Q: What does r2SCAN give for Zr2Pd2Al (P4/mbm)?
A: The plasma energy ħω_p is 3.66 eV, the rms electron group velocity at E_F is 4.21 ×10⁵ m/s, the ρ·λ is 16.3 ×10⁻¹⁶ Ω m², the minimum plasma frequency is 2.73 eV, the maximum plasma energy ħω_p is 5.03 eV and the resistivity–mean free path product along the best axis is 9.29 ×10⁻¹⁶ Ω m².

Task: estimate the r2SCAN result for B6 La2 Rh9 (P6/mmm).
Answer: plasma energy ħω_p 3.19 eV, rms electron group velocity at E_F 5.27 ×10⁵ m/s, ρ·λ 28.1 ×10⁻¹⁶ Ω m², minimum plasma frequency 3.02 eV, maximum plasma energy ħω_p 3.51 eV and resistivity–mean free path product along the best axis 26.6 ×10⁻¹⁶ Ω m²

Task: estimate the r²SCAN+U+rVV10 result for Cl8 Co2 Rh1 (C2/m).
Answer: plasma energy ħω_p 0.29 eV, rms electron group velocity at E_F 0.77 ×10⁵ m/s, ρ·λ 483 ×10⁻¹⁶ Ω m², minimum plasma frequency 0.22 eV, maximum plasma energy ħω_p 0.39 eV and resistivity–mean free path product along the best axis 296 ×10⁻¹⁶ Ω m²

Task: estimate the r2SCAN result for ZrNb2Al5 (I4/mmm).
Answer: plasma energy ħω_p 3.85 eV, rms electron group velocity at E_F 5.02 ×10⁵ m/s, ρ·λ 18.2 ×10⁻¹⁶ Ω m², minimum plasma frequency 2.66 eV, maximum plasma energy ħω_p 4.32 eV and resistivity–mean free path product along the best axis 15.1 ×10⁻¹⁶ Ω m²

Task: estimate the r2SCAN result for Y2PdCu3Ge4 (P-4m2).
Answer: plasma energy ħω_p 4.75 eV, rms electron group velocity at E_F 6.69 ×10⁵ m/s, ρ·λ 15.6 ×10⁻¹⁶ Ω m², minimum plasma frequency 4.20 eV, maximum plasma energy ħω_p 5.00 eV and resistivity–mean free path product along the best axis 14.0 ×10⁻¹⁶ Ω m²

Task: estimate the r2SCAN result for Ga1 Pt1 Zr2 (P21/m).
Answer: plasma energy ħω_p 3.26 eV, rms electron group velocity at E_F 3.02 ×10⁵ m/s, ρ·λ 15.5 ×10⁻¹⁶ Ω m², minimum plasma frequency 2.66 eV, maximum plasma energy ħω_p 3.88 eV and resistivity–mean free path product along the best axis 12.0 ×10⁻¹⁶ Ω m²

Q: What does r2SCAN give for As4 Ni3 Sc1 Sr2 (P-4m2)?
A: The plasma energy ħω_p is 2.67 eV, the rms electron group velocity at E_F is 3.73 ×10⁵ m/s, the ρ·λ is 29.9 ×10⁻¹⁶ Ω m², the minimum plasma frequency is 0.99 eV, the maximum plasma energy ħω_p is 3.20 eV and the resistivity–mean free path product along the best axis is 21.5 ×10⁻¹⁶ Ω m².

Task: estimate the r2SCAN result for B1 Ir1 Mg1 Rh2 (P4/mmm).
Answer: plasma energy ħω_p 4.53 eV, rms electron group velocity at E_F 4.64 ×10⁵ m/s, ρ·λ 11.4 ×10⁻¹⁶ Ω m², minimum plasma frequency 4.52 eV, maximum plasma energy ħω_p 4.53 eV and resistivity–mean free path product along the best axis 11.4 ×10⁻¹⁶ Ω m²

Q: What does r²SCAN+rVV10 give for Ba2 N1 Ni1 Sb1 (P4/mmm)?
A: The plasma energy ħω_p is 3.94 eV, the rms electron group velocity at E_F is 6.85 ×10⁵ m/s, the ρ·λ is 23.0 ×10⁻¹⁶ Ω m², the minimum plasma frequency is 0.80 eV, the maximum plasma energy ħω_p is 6.72 eV and the resistivity–mean free path product along the best axis is 7.95 ×10⁻¹⁶ Ω m².

Task: estimate the r2SCAN result for C1 Ge3 Ta5 (P63/mcm).
Answer: plasma energy ħω_p 2.71 eV, rms electron group velocity at E_F 3.86 ×10⁵ m/s, ρ·λ 27.5 ×10⁻¹⁶ Ω m², minimum plasma frequency 2.31 eV, maximum plasma energy ħω_p 3.38 eV and resistivity–mean free path product along the best axis 18.5 ×10⁻¹⁶ Ω m²

Q: What does r2SCAN give for Co1 Nb1 Si1 (Pnma)?
A: The plasma energy ħω_p is 1.60 eV, the rms electron group velocity at E_F is 2.27 ×10⁵ m/s, the ρ·λ is 46.6 ×10⁻¹⁶ Ω m², the minimum plasma frequency is 1.28 eV, the maximum plasma energy ħω_p is 1.83 eV and the resistivity–mean free path product along the best axis is 36.0 ×10⁻¹⁶ Ω m².

Task: estimate the r2SCAN result for Cu2 Mg4 Sr1 (P42/mnm).
Answer: plasma energy ħω_p 5.02 eV, rms electron group velocity at E_F 7.06 ×10⁵ m/s, ρ·λ 14.8 ×10⁻¹⁶ Ω m², minimum plasma frequency 4.69 eV, maximum plasma energy ħω_p 5.62 eV and resistivity–mean free path product along the best axis 12.7 ×10⁻¹⁶ Ω m²

Q: What does r2SCAN give for As4 Cu3 La2 Pt1 (P-4m2)?
A: The plasma energy ħω_p is 4.09 eV, the rms electron group velocity at E_F is 6.49 ×10⁵ m/s, the ρ·λ is 21.2 ×10⁻¹⁶ Ω m², the minimum plasma frequency is 2.10 eV, the maximum plasma energy ħω_p is 4.78 eV and the resistivity–mean free path product along the best axis is 16.2 ×10⁻¹⁶ Ω m².

Task: estimate the r2SCAN result for La3Pt2Ga3 (Cmcm).
Answer: plasma energy ħω_p 3.00 eV, rms electron group velocity at E_F 3.63 ×10⁵ m/s, ρ·λ 21.6 ×10⁻¹⁶ Ω m², minimum plasma frequency 2.26 eV, maximum plasma energy ħω_p 4.07 eV and resistivity–mean free path product along the best axis 12.3 ×10⁻¹⁶ Ω m²

Task: estimate the r2SCAN result for Cd1 Co1 La4 (F-43m).
Answer: plasma energy ħω_p 1.37 eV, rms electron group velocity at E_F 1.64 ×10⁵ m/s and ρ·λ 45.6 ×10⁻¹⁶ Ω m²

Q: What does r2SCAN give for Pd2 Ti1 Zn1 (Fm-3m)?
A: The plasma energy ħω_p is 4.41 eV, the rms electron group velocity at E_F is 4.06 ×10⁵ m/s and the ρ·λ is 10.7 ×10⁻¹⁶ Ω m².

Task: estimate the r²SCAN+rVV10 result for Bi4 Hf1 (P4/mcc).
Answer: plasma energy ħω_p 3.89 eV, rms electron group velocity at E_F 4.99 ×10⁵ m/s, ρ·λ 18.1 ×10⁻¹⁶ Ω m², minimum plasma frequency 3.43 eV, maximum plasma energy ħω_p 4.68 eV and resistivity–mean free path product along the best axis 13.7 ×10⁻¹⁶ Ω m²

Task: estimate the r2SCAN result for Mn2 N1 Ru1 Zn1 (P4/mmm).
Answer: plasma energy ħω_p 3.18 eV, rms electron group velocity at E_F 2.79 ×10⁵ m/s, ρ·λ 14.6 ×10⁻¹⁶ Ω m², minimum plasma frequency 2.87 eV, maximum plasma energy ħω_p 3.71 eV and resistivity–mean free path product along the best axis 11.7 ×10⁻¹⁶ Ω m²

Task: estimate the r2SCAN result for Au1 Pt1 Sr5 (P21/m).
Answer: plasma energy ħω_p 1.94 eV, rms electron group velocity at E_F 2.76 ×10⁵ m/s, ρ·λ 39.0 ×10⁻¹⁶ Ω m², minimum plasma frequency 1.68 eV, maximum plasma energy ħω_p 2.15 eV and resistivity–mean free path product along the best axis 32.5 ×10⁻¹⁶ Ω m²

Task: estimate the r2SCAN result for Ga3 In1 Ir4 La2 (P-4m2).
Answer: plasma energy ħω_p 3.72 eV, rms electron group velocity at E_F 5.16 ×10⁵ m/s, ρ·λ 18.9 ×10⁻¹⁶ Ω m², minimum plasma frequency 3.18 eV, maximum plasma energy ħω_p 3.96 eV and resistivity–mean free path product along the best axis 16.4 ×10⁻¹⁶ Ω m²

Q: What does r2SCAN give for Al1 Hf2 N1 Ti1 (P4/mmm)?
A: The plasma energy ħω_p is 2.25 eV, the rms electron group velocity at E_F is 3.24 ×10⁵ m/s, the ρ·λ is 33.1 ×10⁻¹⁶ Ω m², the minimum plasma frequency is 2.08 eV, the maximum plasma energy ħω_p is 2.55 eV and the resistivity–mean free path product along the best axis is 24.7 ×10⁻¹⁶ Ω m².

Task: estimate the r2SCAN result for Hf1 Pt3 Sc2 (Immm).
Answer: plasma energy ħω_p 3.92 eV, rms electron group velocity at E_F 4.58 ×10⁵ m/s, ρ·λ 16.5 ×10⁻¹⁶ Ω m², minimum plasma frequency 2.34 eV, maximum plasma energy ħω_p 5.18 eV and resistivity–mean free path product along the best axis 10.6 ×10⁻¹⁶ Ω m²

Task: estimate the r2SCAN result for fcc NiH.
Answer: plasma energy ħω_p 5.85 eV, rms electron group velocity at E_F 4.70 ×10⁵ m/s and ρ·λ 6.95 ×10⁻¹⁶ Ω m²

Q: What does r2SCAN give for Ta5Ga2Sn (I4/mcm)?
A: The plasma energy ħω_p is 3.10 eV, the rms electron group velocity at E_F is 3.84 ×10⁵ m/s, the ρ·λ is 21.2 ×10⁻¹⁶ Ω m², the minimum plasma frequency is 2.96 eV, the maximum plasma energy ħω_p is 3.36 eV and the resistivity–mean free path product along the best axis is 18.3 ×10⁻¹⁶ Ω m².

Task: estimate the r2SCAN result for Ag2Au8Zn (C2/m).
Answer: plasma energy ħω_p 7.49 eV, rms electron group velocity at E_F 12.0 ×10⁵ m/s, ρ·λ 10.9 ×10⁻¹⁶ Ω m², minimum plasma frequency 7.06 eV, maximum plasma energy ħω_p 7.79 eV and resistivity–mean free path product along the best axis 10.1 ×10⁻¹⁶ Ω m²

Q: What does r²SCAN+rVV10 give for Bi6 Ca1 La1 (P4/mmm)?
A: The plasma energy ħω_p is 6.06 eV, the rms electron group velocity at E_F is 9.17 ×10⁵ m/s, the ρ·λ is 13.3 ×10⁻¹⁶ Ω m², the minimum plasma frequency is 6.05 eV, the maximum plasma energy ħω_p is 6.06 eV and the resistivity–mean free path product along the best axis is 13.2 ×10⁻¹⁶ Ω m².

Task: estimate the r2SCAN result for Hf2 Ru1 V3 (R-3m).
Answer: plasma energy ħω_p 3.23 eV, rms electron group velocity at E_F 2.91 ×10⁵ m/s, ρ·λ 15.5 ×10⁻¹⁶ Ω m², minimum plasma frequency 3.04 eV, maximum plasma energy ħω_p 3.60 eV and resistivity–mean free path product along the best axis 12.5 ×10⁻¹⁶ Ω m²

Task: estimate the r2SCAN result for B2 C5 Dy5 (P4/ncc).
Answer: plasma energy ħω_p 2.02 eV, rms electron group velocity at E_F 2.82 ×10⁵ m/s, ρ·λ 36.9 ×10⁻¹⁶ Ω m², minimum plasma frequency 1.31 eV, maximum plasma energy ħω_p 2.29 eV and resistivity–mean free path product along the best axis 29.4 ×10⁻¹⁶ Ω m²

Q: What does r2SCAN give for Ag4 Ga3 Sn1 Sr2 (P-4m2)?
A: The plasma energy ħω_p is 4.92 eV, the rms electron group velocity at E_F is 7.01 ×10⁵ m/s, the ρ·λ is 15.2 ×10⁻¹⁶ Ω m², the minimum plasma frequency is 2.03 eV, the maximum plasma energy ħω_p is 5.86 eV and the resistivity–mean free path product along the best axis is 10.8 ×10⁻¹⁶ Ω m².

Task: estimate the r2SCAN result for Al1 Au3 Gd3 Mg2 (Amm2).
Answer: plasma energy ħω_p 2.40 eV, rms electron group velocity at E_F 2.80 ×10⁵ m/s, ρ·λ 27.7 ×10⁻¹⁶ Ω m², minimum plasma frequency 1.98 eV, maximum plasma energy ħω_p 3.02 eV and resistivity–mean free path product along the best axis 19.1 ×10⁻¹⁶ Ω m²

Q: What does r2SCAN give for Co1 Fe1 Hf2 (Fm-3m)?
A: The plasma energy ħω_p is 4.60 eV, the rms electron group velocity at E_F is 5.40 ×10⁵ m/s, the ρ·λ is 12.9 ×10⁻¹⁶ Ω m² and the spin polarization of the current is 55 %.

Task: estimate the r2SCAN result for Nb3 S1 Te1 (P21/m).
Answer: plasma energy ħω_p 2.46 eV, rms electron group velocity at E_F 2.71 ×10⁵ m/s, ρ·λ 27.5 ×10⁻¹⁶ Ω m², minimum plasma frequency 1.72 eV, maximum plasma energy ħω_p 3.02 eV and resistivity–mean free path product along the best axis 22.3 ×10⁻¹⁶ Ω m²